Computed values

Si(100)-(2×1), with one OH and one H on each dimer, and every OH on the same side of the row, F atom (in C2HF3O2; bonded to C; one of 3 alike) of reacted CF3COOH (inserted into a surface Si-Si bond), coverage 0.85 per nm² | HSE06 ΔSCF on r2SCAN+rVV10 geometries (remark: not checked against measurements; other products may be lower) | ΔBE(F 1s) vs. F bonded to C in CF$_3$COOH(g): -2.02 eV
pristine NiAl(110), F atom (in CF; bonded to C) of reacted CF2 (split into CF (on Al and Ni) and F (on Al)), adsorbate coverage of 1.08 per nm² | RPBE ΔSCF on r2SCAN+rVV10 geometries (remark: not checked against measurements; other products may be lower) | F 1s binding energy shift relative to F bonded to C in gas-phase CF$_2$ (work function of the adsorbate-free surface added): -5.84 eV
MgO (magnesium oxide), (Va$_{\mathrm{O}}$ + F$_{\mathrm{O}}$) complex, charge +1, atom: F with 6 Mg at 2.16 to 2.25 Å, part of the defect | HSE06 ΔSCF on r2SCAN geometries (remark: such values missed their lab check, which had only other elements) | F 1s BE shift referenced to the fluorine-on-oxygen defect with charge +1: -0.25 eV
bare Al(111) slab, F atom (in CF; bonded to C) of reacted CF2 (split into CF (on Al) and F (on Al)), adsorbate coverage of 0.91 per nm² | RPBE ΔSCF on r2SCAN+rVV10 geometries (remark: not checked against measurements; other products may be lower) | F 1s binding energy shift relative to F bonded to C in gas-phase CF$_2$ (work function of the adsorbate-free surface added): -6.26 eV
amorphous Al$_2$O$_3$ surface at a coverage of 7.2 OH per nm², F atom (bonded to Xe, and to Al of the surface) of intact adsorbed XeF2, adsorbate coverage of 0.90 per nm² | PBEsol ΔSCF on r2SCAN+rVV10 geometries (remark: not checked against measurements; one small patch, and a learned potential made the glass; the surface is metastable, as it has a lower form; at best metastable, as a reacted form is lower; less sure, as electrons probably drifted into a level that the hole pulls down) | ΔBE(F 1s) vs. F bonded to Xe in XeF$_2$(g): -0.53 eV
hydroxylated ($\bar{1}$11) surface of monoclinic HfO$_2$ with 2.3 terminal and 2.3 bridging OH groups per nm², F atom (bonded to W; F-W 1.86 Å) of intact adsorbed WF6, adsorbate coverage of 0.76 per nm² | r2SCAN ΔSCF on r2SCAN+rVV10 geometries (remark: not checked against measurements) | ΔBE(F 1s) vs. F bonded to W in WF$_6$(g): -3.42 eV | initial-state term of ΔE$_B$(F 1s) relative to F attached to W in WF$_6$ gas: -2.04 eV | final-state effect on the F 1s core-electron binding energy shift from F bonded to W in gaseous WF$_6$: -1.38 eV
silanol-terminated SiO$_2$ (α-cristobalite, (101) face) with 4.9 single ≡Si–OH sites per nm², F atom (in C2F4; bonded to C; one of 4 alike) of reacted C2F4 (turned into C2HF4O (with OH from the slab, on Si)), adsorbate coverage of 0.61 per nm² | PBEsol ΔSCF on r2SCAN+rVV10 geometries (remark: not checked against measurements; other products may be lower) | ΔBE(F 1s) vs. F bonded to C in C$_2$F$_4$(g): -2.22 eV
β-Si$_3$N$_4$(0001) surface with 6.0 NH$_2$ and 6.0 NH groups per nm², F atom (bonded to N of the surface) of reacted F2 (split into FH2N (with NH2 from the slab, with no bond to the surface) and F (on Si)), adsorbate coverage of 0.67 per nm² | r2SCAN ΔSCF on r2SCAN+rVV10 geometries (remark: not checked against measurements; other products may be lower; less sure, as electrons probably drifted into a level that the hole pulls down) | F 1s core-level shift (CLS) from F bonded to F in the free F$_2$ molecule: -6.29 eV | core-hole screening component of the F 1s XPS shift relative to F-bonded F in gaseous F$_2$: -2.51 eV